Calculated properties

| crystal | symmetry | case | experimental value | method | electron work function [eV] |
|---|---|---|---|---|---|
| TaNb4C5 | Immm | (010) surface | - | DFT (r2SCAN) | 3.61 |
| alpha-Sn | Fd-3m | (311) surface | Sn (γ): work function 4.38 eV (outgassed surface, photoelectric threshold) | r2SCAN+rVV10 | 4.22 |
| ScZr2Co | Pnma | (101) surface, no spin | - | DFT (r2SCAN) | 3.46 |
| rhombohedral Pr<sub>2</sub>Ir<sub>3</sub>Al | R-3m, no. 166 | (11-23) surface | - | DFT (r2SCAN) | 3.44 |
| rhombohedral Nd<sub>2</sub>Ru<sub>3</sub>Pd | R-3m, no. 166 | (01-15) surface | - | DFT (r2SCAN) | 3.54 |
| Mn4Fe2Ga3 | I4/mmm | (105) surface | - | DFT (r2SCAN) | 4.18 |
| orthorhombic NbNi<sub>3</sub> | Pmmn, no. 59 | (001) surface, without spin polarization | - | DFT (r2SCAN) | 4.84 |
| hexagonal Li<sub>2</sub>CaAu<sub>3</sub> | P6<sub>3</sub>/mmc, no. 194 | (10-14) surface | - | DFT (r2SCAN) | 3.00 |
| hexagonal CuSb | P6<sub>3</sub>/mmc, no. 194 | (11-22) surface | - | DFT (PBEsol) | 4.49 |
| CoIn8 | P-62m | (0001) surface | - | DFT (r2SCAN) | 3.83 |
| orthorhombic zirconium monogermanide (ZrGe) | Pnma, no. 62 | (001) surface | - | DFT (r2SCAN) | 3.75 |
| trigonal Y<sub>3</sub>C<sub>2</sub> | P-3m1, no. 164 | (0001) surface | - | vdW-DF3-opt2 | 3.60 |
| BaB6 | Pm-3m | (111) surface | BaB6 (Pm-3m): work function 3.45 eV (Richardson work function, thermionic emission) | DFT (r2SCAN) | 3.83 |
| rhombohedral Sc<sub>2</sub>PTe | R-3m, no. 166 | (10-17) surface | - | r2SCAN+rVV10 | 3.93 |
| tetragonal Fe<sub>4</sub>Al<sub>3</sub>Ge | P4/mmm, no. 123 | (104) surface | - | DFT (r2SCAN) | 4.53 |
| hexagonal MnFeGa | P6<sub>3</sub>/mmc, no. 194 | (10-12) surface | - | DFT (r2SCAN) | 4.29 |
| tetragonal YAgSb<sub>2</sub> | P4/nmm, no. 129 | (102) surface | - | DFT (r2SCAN) | 4.16 |
| VAl | Cmmm | (110) surface | - | DFT (r2SCAN) | 4.14 |
| orthorhombic palladium monogermanide | - | (001) surface | - | DFT (PBEsol) | 4.54 |
| orthorhombic Ca<sub>3</sub>Au<sub>2</sub>Bi<sub>2</sub> | Cmmm, no. 65 | (131) surface | - | r2SCAN+rVV10 | 3.56 |
| hexagonal CaNi<sub>5</sub> | P6/mmm, no. 191 | (21-30) surface, without spin polarization | - | DFT (r2SCAN) | 3.65 |
| orthorhombic Ni<sub>2</sub>Ir | Cmcm, no. 63 | (131) surface | - | r2SCAN+rVV10 | 5.27 |
| CaPt3P | P4/nmm | (100) surface | - | DFT (r2SCAN) | 4.31 |
| hexagonal MnNi<sub>3</sub>Ge<sub>2</sub> | P6<sub>3</sub>/mmc, no. 194 | (0001) surface | - | DFT (r2SCAN) | 4.69 |
| monoclinic Mn<sub>5</sub>Ga | C2/m, no. 12 | (10-1) surface | - | DFT (r2SCAN) | 3.49 |
| HfNi4Pd | F-43m | (100) surface, no spin | - | DFT (PBEsol) | 4.92 |
| Mn3GaN | Pm-3m | (310) surface | - | DFT (r2SCAN) | 3.97 |
| orthorhombic DyTaN<sub>2</sub> | Pnma, no. 62 | (102) surface | - | DFT (r2SCAN) | 2.55 |
| monoclinic HoRuSi<sub>2</sub> | P2<sub>1</sub>/m, no. 11 | (010) surface | - | DFT (r2SCAN) | 4.17 |
| orthorhombic Hf<sub>3</sub>AlC | Cmcm, no. 63 | (150) surface | - | DFT (r2SCAN) | 3.61 |
| rhombohedral Au<sub>2</sub>Cd<sub>3</sub> | R-3m, no. 166 | (11-20) surface | - | DFT (r2SCAN) | 4.48 |
| orthorhombic Ce<sub>3</sub>Rh<sub>4</sub>Si<sub>4</sub> | Immm, no. 71 | (103) surface | - | DFT (r2SCAN) | 3.21 |